Simulation summary

At the transition-state theory on optB88-vdW//r2SCAN+rVV10 level, the reaction [C4H9S]* + MoO2Cl2 → Cl* + [C4H9S]MoO2Cl* at a full inhibitor layer of butanethiol (bound by BuSH + OH* → C4H9S* + H2O; 3.8 per nm²), less one molecule per cell, on OH-covered m-HfO₂(1̄11) (terminal hydroxyls: 2.3 nm⁻², bridging hydroxyls: 2.3 nm⁻²) (10 Pa gas pressure, 1.31 nm² cell) (remark: not checked against measurements; from a constrained structure, not a true saddle; in the adsorbed product the ligand only bridges to the surface; the product can fall back, so it assumes a further step that takes 1 s; the separated products may be too high; with estimated vibrations) shows a log10 of the net rate per site in s⁻¹, ignoring competing reactions (250 °C) of -1.4, a log10 of the net rate per site in s⁻¹, ignoring competing reactions (400 °C) of -1.5 and a log10 of the net rate per site in s⁻¹, ignoring competing reactions (550 °C) of -3.5.

According to rev-vdW-DF2//r2SCAN+rVV10, the reaction Co(CO)3(NO) → O* + C3CoNO3* on bare TiN(100) surface (1.16 nm² surface unit cell) (remark: not checked against measurements; its electronic state is in doubt; other bonds change too) has a reaction energy (from the separated reactants to the adsorbed products, with the surface annealed) of -2.59 eV.